r²SCAN gives GdHO (space group Pnma) a formation energy of -2.4 eV/atom.

r²SCAN gives RhPdP (space group Pnma) a formation energy of -0.7 eV/atom.

r²SCAN gives TlSr2MoReTcO12 (space group C2/c) a formation energy of -2.2 eV/atom.

r²SCAN predicts that Ce6Pd16Al7 (space group Fm-3m) has a formation energy of -0.8 eV/atom.

r²SCAN gives Fe6GeSb3 (space group R3m) a formation energy of 0.1 eV/atom.

HSEsol gives CaB2C2 (space group I4/mcm) a formation energy of -0.4 eV/atom.

Measurements on BaAl4 (I4/mmm) find a formation enthalpy of -28 kcal/mol (298 K). r²SCAN gives BaAl4 (space group Imma) a formation energy of -0.1 eV/atom.

r²SCAN predicts that ScInS2 (space group C2/c) has a formation energy of -1.5 eV/atom.

r²SCAN gives SnGe9 (space group I-4) a formation energy of 0.0 eV/atom.

r²SCAN predicts that FeOsO4 (space group C2/m) has a formation energy of -1.3 eV/atom.

HSE06 predicts that BaPbCo2Fe2F12 (space group Cc) has a formation energy of -2.7 eV/atom.

r²SCAN predicts that Ti2AlGeSi2 (space group Amm2) has a formation energy of -0.5 eV/atom.

r²SCAN predicts that CsSr3Ni8Ge2As6 (space group P4/mmm) has a formation energy of -0.6 eV/atom.

r²SCAN predicts that InHfS2 (space group R3m) has a formation energy of -1.3 eV/atom.

r2SCAN+rVV10 gives Nb3Mo2In2B5 (space group Cmcm) a formation energy of -0.6 eV/atom.

r²SCAN gives MgFeSi2N4 (space group Pc) a formation energy of -1.0 eV/atom.